First-principles data

According to PBE+D3, CdCs2Ge3Se8 in P212121 has a calculated smallest valence-to-conduction band separation at the same k-point of 1.42 eV. Experimentally, it has a band gap of 2.49 eV (orthorhombic).
At the B3LYP level, Ba3Er2P4S16 in Pbcn (at the r²SCAN equilibrium geometry) (remark: 4f levels left out) shows a calculated smallest valence-to-conduction band separation at the same k-point of 3.82 eV.
According to an optimally tuned hybrid, TiS3 (titanium sulfide) in P21/m (cell and ions relaxed in r2SCAN+rVV10) has a calculated smallest valence-to-conduction band separation at the same k-point of 1.05 eV. In the lab, it shows a band gap of 1.3 eV.
At the r2SCANh level, Cu2CoSnS4 (copper cobalt tin sulfide) in I-42m (at the r²SCAN equilibrium geometry) shows a calculated smallest valence-to-conduction band separation at the same k-point of 1.46 eV.